First-principles data

amorphous In-Ga oxide (In:Ga = 1:2), O atom (bonded to 1 In and 2 Ga; 2.58 Å from the defect) at interstitial H (charge -1; as H on metal; nearest metals In at 1.8 Å, In at 2.0 Å, Ga at 2.7 Å, Ga at 2.9 Å and Ga at 3.0 Å) by LAK on r²SCAN geometries (remark: such values missed their lab check; a learned potential made the glass; usually not the lowest form at this charge) => C_Q (e²qQ/h) of ¹⁷O -4.68 MHz
B diffusion along the Ru(0001)/N-terminated TiN(111) coincidence interface, 16:13 coincidence cell, rotation angle 13.9°, TiN strained by 0.3% and 0.3% by r²SCAN (remark: this method missed its lab check; an idealized interface) => sum of migration energy along [2-1-10] and any defect formation energy 1.41 eV, sum of migration energy along [01-10] and any defect formation energy 1.41 eV, activation energy difference relative to bulk diffusion, along the easiest direction -0.34 eV, lowest grain-boundary diffusion activation energy relative to bulk, including the segregation energy -1.05 eV
4H-carborundum, P replacing C complexed with Mg replacing Si, 4H polytype, charge -1, C3v symmetry, local vibrational mode: the 2nd highest of 5, mostly of atoms other than the defect's Mg by PBEsol at r²SCAN's lattice (remark: may lie within the host's longitudinal optical band) => wave number within the harmonic approximation 950 cm-1
ordered Ga₀.₇₅Al₀.₂₅P (space group P-43m), Pb replacing Al, ordered phase of the alloy by DD-RSH-CAM (remark: a charge may not be stable; this method missed its lab check) => lowest stable defect charge state -1 e